DFT results

| formula | case | functional | remark | infrared intensity (per cell, field normal to the surface) [km/mol] |
|---|---|---|---|---|
| hydroxylated α-cristobalite SiO$_{2}$(101) (single silanols, 4.9 OH/nm²) | band of the antisymmetric C-H stretch of CH3 bonded to N (the lower in wavenumber of 2 such; one mode per cell) at the reacting site after the step O-HfCl3* + MeNH2 → O-HfCl2(NHMe)* + HCl (earlier: HfCl4 binds at O-H and loses Cl as HCl), 1.6 nm² supercell | r2SCAN+rVV10 | not checked against measurements; the product may have lower forms | 0.0 |